First-principles data

| Compound | Space group | Method | Bulk elastic modulus [GPa] | experimental value |
|---|---|---|---|---|
| Mg$_{4}$KSb$_{3}$ | R$\bar{3}$m, #166 | DFT-PBEsol | 29 | - |
| rock-salt BaTe | Fm-3m | DFT-r2SCAN | 31 | bulk modulus 34.1 GPa (298 K, isothermal) |
| Mo$_{3}$S$_{5}$Te | P3m1, #156 | rVV10 | 51 | - |
| ScYF$_{6}$ | Fm$\bar{3}$m, #225 | PET-MAD-S 1.6 (machine-learned potential) | 86 | - |
| RuRh3 | P4/mmm | DFT-PBEsol | 308 | - |
| TiPSe | Immm, #71 | DFT-PBEsol | 125 | - |
| Ni$_{2}$CoPt$_{6}$Zn$_{3}$ | C2/m, #12 | DFT-r2SCAN | 213 | - |
| calcium wolframate | P2/c, #13 | DFT-PBEsol | 82 | CaWO4 (I41/a): bulk modulus 78 GPa |
| Tl2PtCl6 | Fm-3m | DFT-PBEsol | 20 | - |
| Zr$_{2}$Ba$_{2}$AsP | Imma, #74 | DFT-PBEsol | 24 | - |
| Sc$_{2}$RbCl$_{7}$ | Cmmm, #65 | PET-MAD-S 1.6 (machine-learned potential) | 40 | - |
| ZrHf$_{3}$Cl$_{8}$ | R3m, #160 | rVV10 | 42 | - |
| Ga$_{3}$AsSb$_{2}$ | P3m1, #156 | DFT-PBEsol | 56 | - |
| TaCsOBr₃Cl | P1 | DFT-PBEsol | 13 | - |
| TiIn4N5 | I-4m2 | DFT-PBEsol | 144 | - |
| B2 LaIn | - | DFT-r2SCAN | 51 | - |